* Ba3Ag9Al2 (Immm): r²SCAN electrons per atom (filled shells, Ba 5p) 6.0, band centre from the Fermi level (filled shells, Ba 5p) -14.19 eV, electrons per atom (filled shells, Ag 4d) 9.9, band centre from the Fermi level (filled shells, Ag 4d) -5.02 eV, electrons per atom (filled shells, Al 3p) 2.8, band centre from the Fermi level (filled shells, Al 3p) -2.54 eV
* I8Mn3Na (R-3m): r²SCAN+U+rVV10 electrons per atom (filled shells, Mn 3d) 5.3, band centre from the Fermi level (filled shells, Mn 3d) -4.03 eV, electrons per atom (filled shells, I 5p) 5.5, band centre from the Fermi level (filled shells, I 5p) -1.85 eV
* C2InSZr4 (P-6m2): r²SCAN electrons per atom (filled shells, Zr 4d) 2.9, band centre from the Fermi level (filled shells, Zr 4d) -2.92 eV, electrons per atom (filled shells, In 5s) 1.2, band centre from the Fermi level (filled shells, In 5s) -5.17 eV, electrons per atom (filled shells, In 5p) 2.2, band centre from the Fermi level (filled shells, In 5p) -2.13 eV
* Ta2Pd6Pt (C2/m): r²SCAN electrons per atom (filled shells, Ta 5d) 3.7, band centre from the Fermi level (filled shells, Ta 5d) -3.38 eV, electrons per atom (filled shells, Pd 4d) 9.2, band centre from the Fermi level (filled shells, Pd 4d) -3.37 eV, electrons per atom (filled shells, Pt 5d) 8.9, band centre from the Fermi level (filled shells, Pt 5d) -4.13 eV
* Rh5Sc2Te (Pbam): r²SCAN electrons per atom (filled shells, Te 5p) 3.9, band centre from the Fermi level (filled shells, Te 5p) -5.75 eV
* Y6AgAl2 (Immm): r²SCAN electrons per atom (filled shells, Y 4d) 2.0, band centre from the Fermi level (filled shells, Y 4d) -1.13 eV, electrons per atom (filled shells, Ag 4d) 9.7, band centre from the Fermi level (filled shells, Ag 4d) -4.86 eV, electrons per atom (filled shells, Al 3p) 2.6, band centre from the Fermi level (filled shells, Al 3p) -1.61 eV
* Br6MgTlU (P-31c): r²SCAN+U electrons per atom (filled shells, Br 4p) 5.5, band centre from the valence band top (filled shells, Br 4p) -3.35 eV
* Ca2Zn4AlGe3 (P-4m2): r²SCAN electrons per atom (filled shells, Ge 4p) 4.0, band centre from the Fermi level (filled shells, Ge 4p) -3.23 eV
* Ga2MnSc3 (Cmmm): r²SCAN electrons per atom (filled shells, Ga 4p) 2.6, band centre from the Fermi level (filled shells, Ga 4p) -2.32 eV
* Ru2Sm (Fd-3m): r²SCAN electrons per atom (filled shells, Sm 5d) 2.2, band centre from the Fermi level (filled shells, Sm 5d) -2.24 eV, electrons per atom (filled shells, Ru 4d) 7.2, band centre from the Fermi level (filled shells, Ru 4d) -2.28 eV
* Ba4NpPu3O12 (R-3): r²SCAN+U electrons per atom (filled shells, Ba 5p) 5.9, band centre from the valence band top (filled shells, Ba 5p) -12.47 eV, electrons per atom (filled shells, Np 6d) 1.5, band centre from the valence band top (filled shells, Np 6d) -3.82 eV, electrons per atom (filled shells, Np 5f) 3.8, band centre from the valence band top (filled shells, Np 5f) -0.78 eV
* La3Nb2P2N4 (I4/mmm): r²SCAN electrons per atom (filled shells, La 5d) 1.6, band centre from the Fermi level (filled shells, La 5d) -3.43 eV, electrons per atom (filled shells, La 4f) 0.2, band centre from the Fermi level (filled shells, La 4f) -2.38 eV, electrons per atom (filled shells, Nb 4d) 3.2, band centre from the Fermi level (filled shells, Nb 4d) -3.98 eV
* TaPCl10 (P-1): r²SCAN+rVV10 electrons per atom (filled shells, Ta 5d) 3.2, electrons per atom (filled shells, P 3p) 2.5, electrons per atom (filled shells, Cl 3p) 5.3, band centre from the valence band top (filled shells, Cl 3p) -2.23 eV
* Sc2OsPt (Fm-3m): r²SCAN electrons per atom (filled shells, Sc 3d) 1.9, band centre from the Fermi level (filled shells, Sc 3d) -2.71 eV, electrons per atom (filled shells, Os 5d) 7.3, band centre from the Fermi level (filled shells, Os 5d) -2.14 eV, electrons per atom (filled shells, Pt 5d) 8.9, band centre from the Fermi level (filled shells, Pt 5d) -4.08 eV
* S6ScY3 (R-3): r²SCAN electrons per atom (filled shells, Y 4d) 1.7, electrons per atom (filled shells, Sc 3d) 1.6, electrons per atom (filled shells, S 3p) 4.8, band centre from the valence band top (filled shells, S 3p) -1.75 eV
* Ba2Cu6P3 (P-62m): r²SCAN electrons per atom (filled shells, Ba 5p) 6.0, band centre from the Fermi level (filled shells, Ba 5p) -13.91 eV, electrons per atom (filled shells, Cu 3d) 9.8, band centre from the Fermi level (filled shells, Cu 3d) -3.15 eV, electrons per atom (filled shells, P 3p) 4.5, band centre from the Fermi level (filled shells, P 3p) -3.36 eV